DFT results

When Sn₆Ni₄Sr [I4̄2m] is calculated with r2SCAN meta-GGA, the V/N is 19.9 Å3/atom.

When In₂MoTi₅ [I4/mmm] is calculated with r2SCAN meta-GGA, the formation energy from the elements is -0.22 eV atom⁻¹.

We ran r²SCAN+rVV10 on C₁₀H₅FO₃ [P1̄] and found that its calculated direct band gap is 2.19 eV.

When FeSe₂O₆ [P2₁/c] is calculated with r²SCAN+U, the calculated direct band gap is 0.46 eV.

When NpHgBaBr₆ [P312] is calculated with r²SCAN+rVV10, the average electron effective mass is 16.00 m_0.

We ran r²SCAN+rVV10 on wurtzite HgS [P6₃mc] and found that its optical absorption per unit volume of a small spherical particle in water between 400 and 700 nm is 6.7 μm²/μm³ and its optical absorption per unit volume of a small spherical particle in water between 700 and 1350 nm is 2.9 μm²/μm³.

When InFe₄Ti₅ [P4/mmm] is calculated with r2SCAN meta-GGA, the ρλ product along the least favorable axis is 24.1 ×10⁻¹⁶ Ω m² and the spin polarization of the current is 77 %.

When Mg₂CaI₆ [C2/m] is calculated with r²SCAN+rVV10 shifted to the HSE06 gap, the direct absorption edge (α = 1 μm⁻¹) is 4.59 eV, the calculated absorption edge offset above E_g is 0.11 eV, the direct absorption edge (α = 10 μm⁻¹) is 5.13 eV, the optical absorption coefficient for vertical transitions at a wavelength of 589 nm is 0.00 per μm and the ideal solar conversion efficiency of a 0.5 micron thick PV cell without phonon-assisted absorption is 0.0 %.

We ran r2SCAN meta-GGA on AuCoSb₂ [P3̄m1] and found that its Θ_CW is 56 K.

We ran r2SCAN meta-GGA on Al₂Ca₃N₄ [C2/m] and found that its Al 3p orbital occupancy per atom is 0.9, its Al 3p-band center vs. VBM (occupied states) is -3.14 eV, its N 2p orbital occupancy per atom is 4.7 and its N 2p-band center vs. VBM (occupied states) is -2.04 eV.

We ran r2SCAN meta-GGA on GaAg₂SrGe [I4mm] and found that its hyperbolic window width is 0.00 eV and its absorptive part ε_2 of the interband dielectric function averaged from 800 to 2500 nm is 17.

We ran r²SCAN+rVV10 on Cs₃SbO₄ [Pnma] and found that its Cs 5p orbital occupancy per atom is 5.9, its Cs 5p-band center vs. VBM (occupied states) is -6.65 eV, its Sb 5s orbital occupancy per atom is 0.7, its Sb 5s-band center vs. VBM (occupied states) is -6.04 eV, its Sb 5p orbital occupancy per atom is 1.2 and its Sb 5p-band center vs. VBM (occupied states) is -2.62 eV.

We ran r2SCAN meta-GGA on Al₃RhYLa₂Si₂ [Amm2] and found that its N(E_F) is 0.33 per eV per atom.

We ran r2SCAN meta-GGA on TaBaF₇ [Pa3̄] and found that its Pugh ratio (K/G) is 2.02, its longitudinal wave speed c_L is 3.76 km/s, its transverse sound velocity is 2.05 km/s, its average elastic wave velocity v_m is 2.29 km/s, its Debye temperature T_D is 286 K and its minimum phonon thermal conductivity is 0.77 W/(m·K).

We ran r²SCAN with spin–orbit coupling on SrLaAgTe3 [Cmcm] and found that its bandgap (r2SCAN, SOC included) is 1.15 eV.

When Ga₃AuMg₄ [P4/mmm] is calculated with r2SCAN meta-GGA, the formation energy from the elements is -0.24 eV atom⁻¹.

When Rh₅FeMg₄ [P4/mmm] is calculated with r2SCAN meta-GGA, the N(E_F) is 0.36 per eV per atom.

We ran HSE06 hybrid DFT on Sn₂(OH)₂Cl₆·5H₂O [C2/c] and found that its calculated direct band gap is 4.98 eV, its calculated E_g (with SOC) is 4.96 eV and its calculated lowest direct energy gap with spin–orbit effects is 4.96 eV.

When 119Sn Mössbauer spectroscopy of SnFr₂SeS₂ [C2/m] is calculated with r²SCAN+rVV10, the isomer shift (IS) at the Sn site relative to CaSnO₃ or SnO₂ is 1.37 mm/s, the Sn Mössbauer ΔE_Q is 1.31 mm/s, the EFG tensor eigenvalue V_zz for Sn is -14.1 ×10²¹ V/m² and the tin electric field gradient (EFG) asymmetry parameter is 0.89.

We ran r2SCAN meta-GGA on Pd₈Sc [I4/mmm] and found that its scandium 3d density of states at the Fermi energy per eV per scandium atom is 0.15 and its palladium 4d density of states at the Fermi energy per eV per palladium atom is 1.13.

We ran r²SCAN shifted to the HSE06 gap on CsSn₂As₃O₁₂ [R3̄c] and found that its n_∞ is 1.72, its high-frequency dielectric constant is 2.94, its refractive index at 589 nm is 1.74, its birefringence in the long-wavelength limit is 0.026, its optical anisotropy Δn (589 nm) is 0.028 and its Abbe number is 43.

We ran r2SCAN meta-GGA on SnZnEu [Pnma] and found that its G-modulus is 35.6 GPa, its Young's modulus is 86.5 GPa, its Poisson ratio (ν) is 0.22, its density is 7.49 g/cm³, its bulk modulus of elasticity is 49.7 GPa and its universal anisotropy is 0.34.

We ran r2SCAN meta-GGA on La6Ir2PtAu3 [C2/m] and found that its intraband plasma frequency is 3.41 eV, its Fermi-surface rms average of v_F is 4.61 ×10⁵ m/s, its electrical resistivity times electron MFP is 21.4 ×10⁻¹⁶ Ω m², its lowest free-carrier plasma energy is 3.24 eV, its max. plasma freq. is 3.70 eV and its ρλ product along the best axis is 18.0 ×10⁻¹⁶ Ω m².

When Ti₂GaSr₃O₉ [P3̄m1] is calculated with r2SCAN meta-GGA, the perceptual lightness L* is 41, the CIE a* is -1, the b* is -7 and the C* value in CIELAB color space is 7.